{"compound": "B1 magnesium oxide", "system": "Mg-site vanadium, spin-polarized, total moment 1 μB at charge state +2 and 2 μB at charge state +1", "method": "DD-r²SCAN", "remark": "such barriers missed their lab check, and real ones can be far lower", "Marcus activation energy for hole capture by the defect in charge state +1 [eV]": 0.19}
{"compound": "NiF2(110) surface", "system": "reaction Ni* + 2 F* + 2 HBr(g) → Ni vacancy + NiBr2(g) + 2 HF(g) at a top Ni atom (originally bonded to 5 F), 1.20 nm² surface cell", "method": "HSE06-D3(BJ)//r²SCAN+rVV10", "remark": "r2SCAN+rVV10 missed its lab check on which materials etch", "total reaction energy per atom removed [eV]": 3.64}
{"compound": "clean Si(111)-2×2 with adatoms", "system": "reaction SiCl4(g) → SiCl3* + Cl* (dissociative adsorption; SiCl3 goes to the Si rest atom and Cl to the Si adatom) at an adatom and the nearest rest atom (bare Si and bare Si), 1.54 nm² cell", "method": "transition-state theory on r²SCAN+rVV10", "remark": "this method missed its lab check on barriers; the saddle may be that of another motion", "log10(k/s⁻¹) from the adsorbed state at 800 °C": 10.1, "log10(k/s⁻¹) from the adsorbed state at 1000 °C": 10.3}
{"compound": "clean Mo(110)", "system": "band of the antisymmetric deformation of CH3 bonded to Al and Mo (the lower in wavenumber of 2 such; one mode per cell) at the reacting site after the step AlHMe2 → AlMe2* + H*, cell area 1.1 nm²", "method": "r²SCAN+rVV10", "remark": "such values missed their lab check in r2SCAN+rVV10; the product may have lower forms", "harmonic vibrational frequency [1/cm]": 1322, "harmonic frequency with H replaced by D [1/cm]": 955}
{"compound": "Sn_i in Si-rich a-SiN:H with 13 at.% H", "system": "charge state +1, E_F at midgap, averaged over the lowest-energy site of each cell", "method": "HSE06 on r²SCAN geometries", "remark": "not checked against measurements; the glass is a bond-switching model", "solution energy referenced to the isolated Sn atom [eV]": -0.43}
{"compound": "Si-N bond breaking by H2O (aqueous, Si3N4 cluster model SiF3-N(SiH3)2)", "system": "associative reaction in pure water with 4 more waters included explicitly", "method": "LC-ωPBE-D3(BJ)/SMD//B3LYP-D4", "remark": "this method missed its lab check; the change with temperature is unreliable; ωB97M-V's Si-N barriers are far below those from measured etch rates", "base-10 logarithm of the per-bond Eyring rate (s⁻¹) in neat water at 80 °C": 6.4, "base-10 logarithm of the per-bond Eyring rate (s⁻¹) in neat water at 160 °C": 6.0}
{"compound": "corundum-type gallium oxide", "system": "Mg interstitial (Mg_i), direction-averaged, q = +2, n_def = 1e20 cm⁻³, carrier-phonon scattering not included", "method": "HSE06 (partly with r²SCAN force constants) + T-matrix and Boltzmann transport", "remark": "the same calculation in r2SCAN missed its lab check on dopants that give free carriers; the defect's scattering is probably a little low", "κ_L reduction at room temperature [%]": 18, "defect-induced thermal resistivity at room temperature [m K/kW]": 15}
{"compound": "Al7ScN8", "space_group": "Cm, #8", "system": "Sc-site Pt (PtSc), ordered phase of the alloy", "method": "HSE06 hybrid DFT", "remark": "spin-orbit coupling matters here, and is left out; less sure for a partly filled d or f shell; a charge may not be stable; the carriers may be the host's own; the host's gap may be too narrow", "transition level ε(3+/2+) measured from the VBM [eV]": 0.28, "transition level ε(3+/2+) measured down from the CBM [eV]": 5.07}
{"compound": "diamond-cubic germanium", "space_group": "Fd-3m, #227", "system": "complex of a substitutional Bi dopant and a substitutional S dopant (BiGe–SGe), at the measured lattice, charge -1, Cs symmetry, local vibrational mode: the highest of 2, an asymmetric Ge-S-Ge stretch", "method": "HSE06 hybrid DFT", "harmonic wavenumber for a supercell of 64 lattice sites with single-k-point sampling [1/cm]": 391}
{"compound": "neutral aqueous hydrolysis of HfF3–OHf(OH)3 (a cluster mimicking HfO2) at the Hf–O bond", "system": "hydrolytic cleavage in neat water with 3 additional explicit waters", "method": "B3LYP-D4/C-PCM", "remark": "this method missed its lab check; the metal has fewer neighbors than in many solids, so may react far more easily than its film; the metal may hold too few waters; ωB97M-V's barriers on metals are below measured ones; forms with a further bridge, which can be much lower, were left out", "G(top) − G(bottom) at 25 °C for the two points that set the ωB97M-V barrier [kJ/mol]": 56.7}
{"compound": "gas-phase abstraction reaction of AlH(CH3)2 with CF3 to give AlH(CH2)(CH3) and CHF3", "method": "ωB97X-D3(BJ)", "activation entropy at 298 K and 1 bar relative to the separated reactants on the doublet surface [J/(mol K)]": -160.2, "ΔZPVE from the separated reactants to the doublet TS [kJ/mol]": -8.3}
{"compound": "As_Si defect 1.9 Å beneath the Co/Si-terminated (110) surface of CoSi2", "method": "r²SCAN+rVV10 on rescaled rev-vdW-DF2 geometries", "remark": "the same calculation in rev-vdW-DF2 missed its lab check on pure metals", "formation energy of substitutional As at the Si site relative to AsH3(g) − 3/2 H2(g) and Si(s) [eV]": 0.18, "segregation energy relative to the equivalent site 3.8 Å below the surface (negative if this site is favored) [eV]": 0.04}
{"compound": "amorphous gallium zinc oxide with an atomic Ga:Zn ratio of 2:1", "system": "O atom (bonded to 3 Ga; 2.60 Å from the defect) at interstitial H (charge -1; as H on metal; nearest metals Ga at 1.6 Å, Ga at 2.5 Å, Zn at 2.6 Å, Ga at 2.9 Å and Ga at 3.1 Å)", "method": "LAK on r²SCAN geometries", "remark": "such values missed their lab check; a learned potential made the glass; usually not the lowest form at this charge", "C_Q(¹⁷O) [MHz]": 4.07}
{"compound": "bare Ir(111)", "system": "band of the rock of CH3 bonded to Ir (2 modes per cell) at the reacting site after the step Pt(MeCp)Me3 → Pt(MeCp)Me2* + Me*, 1.0 nm² cell", "method": "r²SCAN+rVV10", "remark": "such values missed their lab check in r2SCAN+rVV10; other bonds also changed, which the equation doesn't show; the product may have lower forms", "harmonic freq. (intensity-weighted avg.) [1/cm]": 764, "harmonic frequency with H replaced by D [1/cm]": 565}
{"compound": "amorphous indium zinc oxide with an atomic In:Zn ratio of 1:5", "system": "Zn atom (bonded to 3 O and 1 H; to 4 O without the defect; 1.67 Å from the defect) at interstitial H (charge -1; as H on metal; nearest metals Zn at 1.6 Å, Zn at 1.7 Å, Zn at 2.9 Å, Zn at 3.2 Å and Zn at 3.2 Å)", "method": "HSE06 on r²SCAN geometries", "remark": "such values missed their lab check; a learned potential made the glass; usually not the lowest form at this charge; includes a lasting rearrangement of the glass", "QCC C_Q for Zn-67 [MHz]": -15.4}
{"compound": "Sb2Te3", "system": "recoiling Te atom, tetradymite structure, bonded to 3 Sb, 140-atom cell at 0 K, at r2SCAN+rVV10's lattice, kicked along [0.93 -1 0.07 0.06], 19° from pointing at a bonded neighbour, on a line that passes 1.0 Å from the Sb atom 2.8 Å ahead, one trajectory after a recoil of 18.8 eV", "method": "r²SCAN molecular dynamics", "E_kin of the PKA at 78.15 fs [eV]": 3.36, "E_kin of the PKA at 116.8 fs [eV]": 2.20, "E_kin of the PKA at 176.03 fs [eV]": 0.30, "E_kin of the PKA at 263.9 fs [eV]": 0.47, "E_kin of the PKA at 391.4 fs [eV]": 0.07, "E_kin of the PKA at 586.4 fs [eV]": 0.49}
{"compound": "thermal ALD of RuAl on Al/Ru-terminated RuAl(110) from Ru(EtCp)2, then Al(C2H5)3", "system": "doses: 10 Pa for 2 s then 100 Pa for 10 s, with 5 s purges", "method": "a mean-field microkinetic model on rev-vdW-DF2 (worse than guessing on published processes)", "remark": "this model missed its lab check; the model has no sink for the precursor's carbon, so any that stays limits growth; no growth of RuAl; that may be false, as this functional puts deposition too far uphill", "net GPC (Al, 100 °C) [atoms/nm²]": 0.00, "net GPC (Ru, 100 °C) [atoms/nm²]": 0.00}
{"compound": "amorphous indium gallium oxide with an atomic In:Ga ratio of 1:2", "system": "In atom (with a share of the trapped electrons; neighbours O at 2.14, 2.15, 2.18 and 2.32 Å; nearest metal Ga at 2.68 Å; 4.67 Å from the defect) at an O vacancy holding one H (charge -1; as H on metal; the missing O was bonded to 3 Ga; nearest metals Ga at 2.0 Å, Ga at 2.0 Å, Ga at 2.6 Å, In at 3.2 Å and Ga at 3.3 Å)", "method": "r2SCAN meta-GGA", "remark": "such values missed their lab check, which had only other elements; a learned potential made the glass; metals trap two of the electrons, and in HSE06 such forms are almost never as stable as charge +1", "¹¹⁵In NQCC (C_Q) [MHz]": 390, "asymmetry parameter η of the electric field gradient tensor": 0.44}
{"compound": "reaction AlH3(N(CH3)3)* → AlH3* + N(CH3)3* on Rh(111) precovered with 2.5 Me-amd per nm²", "system": "1.57 nm² cell, Me-amd: N,N'-dimethylacetamidinate", "method": "harmonic transition-state theory on rev-vdW-DF2", "remark": "this method missed its lab check on clean surfaces' barriers; no saddle, and the path may rise further; may be too fast, as any rise to the separated fragments isn't counted", "log10 γ (reaction probability per gas-phase collision with the surface, no blocking by the layer, 300 °C)": 0.0}
{"compound": "diamond(111), with one H on each top C atom, after adsorbing 1.1 HF per nm²", "system": "reaction HF(g) → HF(surface, split or whole), 0.88 nm² cell", "method": "RPBE//r²SCAN+rVV10", "remark": "r2SCAN+rVV10 missed its lab check on metals; a rebuilt layer, which a real surface needn't reach; this coverage is unstable against its neighbours, or a lower structure was missed", "average reaction energy from zero to this coverage [eV]": 2.97}
{"compound": "amorphous phase of In-Ga-Zn-O with 1:3:2 cation stoichiometry", "system": "Ga atom (bonded to 5 O at 1.87 to 2.02 Å), defect-free, melt-quenched sample 8", "method": "LAK on r²SCAN geometries", "remark": "such values missed their lab check; a learned potential made the glass", "⁷¹Ga C_Q [MHz]": 9.6}
{"compound": "Si-N cleavage reaction in the SiN_x wet etch by aqueous H3PO4 (model cluster SiF3-NHSi(NH2)3)", "system": "3 additional explicit water molecules, 1 M etchant, associative mechanism", "method": "ωB97M-V/SMD//B3LYP-D4", "remark": "this method missed its lab check", "free energy of the pre-reaction complex with respect to the isolated reactants at 25 °C [kJ/mol]": 0.6, "G(TS1) − G(separated reactants) for Si–O formation at 25 °C [kJ/mol]": 9.2, "relative Gibbs energy of intermediate 1 (adduct, 25 °C, separated reactants = 0) [kJ/mol]": -33.3, "Gibbs free energy of TS2 (2 H transfers) relative to the separated reactants at 25 °C [kJ/mol]": 2.7, "free energy of intermediate 2 (an adduct) with respect to the isolated reactants at 25 °C [kJ/mol]": -30.7, "Gibbs free energy change from the isolated reactants to transition state 3 (silicon–nitrogen bond scission) at 25 °C [kJ/mol]": -17.4}
{"compound": "amorphous In-Ga-Zn oxide (In:Ga:Zn = 1:4:1)", "system": "O atom (bonded to 1 In, 1 Ga and 2 Zn; 3.43 Å from the defect) at an O vacancy holding one H (charge +1; as H on metal; the missing O was bonded to 2 Ga; nearest metals Ga at 1.8 Å, Ga at 2.4 Å, Zn at 2.7 Å, Ga at 2.9 Å and Zn at 3.0 Å)", "method": "r2SCAN meta-GGA", "remark": "such values missed their lab check; a learned potential made the glass", "C_Q(¹⁷O) [MHz]": -1.97, "asymmetry parameter η of the electric field gradient tensor": 0.72}
{"compound": "4H-silicon carbide", "space_group": "P6_3mc, #186", "system": "Pt interstitial (Pt_i), 4H polytype, charge -2, atom: Si with 2 C at 1.83 to 1.87 Å, 1 Pt at 2.15 Å and 3 Si at 2.42 to 2.59 Å, 2.1 Å from the defect", "method": "r2SCAN meta-GGA", "QTAIM atomic charge of Si in the ground state [e]": 1.68, "Bader charge difference Δq of Si (defective minus pristine crystal) [e]": -1.06}